Simulation summary

Experiment gives V2O5 (Pmmn) a bulk modulus of 50 GPa. Within r2SCAN+rVV10, V₂O₅ (divanadium pentoxide) (P2₁/m) is found to have a K0 of 53 GPa.
Sc2Sn3I8Br4 (P2) was studied in r2SCAN+rVV10, where its formation energy from the elements equals -1.1 eV atom⁻¹.
K2Na2O(O2) (P-6m2) was studied in HSE06 hybrid DFT, where its net magnetization equals 0.0 μ_B/atom.
CoAlO₃ (R3̄) was studied in r2SCAN+U, where its calculated density equals 5.21 g cm⁻³ and its signed distance to the hull of all other phases (positive above) equals 47 meV per atom.